Computed values

| Formula | Symmetry | Case | Theory | non-dissociative NH3 adsorption energy for structures optimised and evaluated with a machine-learning interatomic potential [eV] |
|---|---|---|---|---|
| HfCrSi | Pnma | (210) surface | PET-MAD | -1.49 |
| orthorhombic HfMoSi | Pnma | (210) facet | PET-MAD | -1.38 |